DFT results

Formula  Space group  Case  measured  Theory  Remark  Electron affinity [eV]
SrF2  Pnma  (010) surface, 3.8 Å film  -  DFT (LDA)  -  1.9
cubic BN(110) surface  -  5.1 Å film  BN (cubic, F-43m): electron affinity -0.3 eV  DFT-PBE  -  3.9
LiAg3Cl4  C2/m  (100) surface, 6.4 Å film  -  HSE06@PBE  -  3.5
AlB2P3(110) surface  No. 36  5.2 Å film  -  DFT (LDA)  -  4.8
Al3InAsSb3(11-20) surface  No. 160  17.3 Å film  -  HSEsol  -  4.2
Zr2N2ClBr  No. 160  ultrathin sheet, 1 layer  -  DFT (LDA)  doubtful  4.6
Al3Sb2As(11-20) surface  No. 156  8.6 Å film  -  DFT-PBE  -  4.1
rock-salt NaF(001) surface  No. 225  11.4 Å film  -  DFT (r2SCAN)  -  0.5
Al4GeO8  C2/m  (001) surface, 15.1 Å film  -  DFT-PBEsol  -  4.6
InBP2(11-20) surface  No. 160  5.4 Å film  -  DFT (LDA)  -  4.3
Mg3P2(111) surface  No. 224  10.4 Å film  -  DFT-PBE  -  3.0
TiSnO4(010) surface  No. 65  6.7 Å film  -  DFT-PBE  -  5.2
InSb2S4Cl  No. 12  ultrathin sheet, 1 layer  -  PBE+D3(BJ)  -  4.4
GaAlAs2(100) surface  No. 31  6.0 Å film  -  DFT-PBEsol  -  5.0
YScN2  -  (110) slab, about 10 Å thick ({100} on the underlying cubic axes)  -  DFT-PBE  -  3.0
Sn3S2Se4  No. 12  ultrathin sheet, 1 layer  -  PBE+rVV10L  -  5.2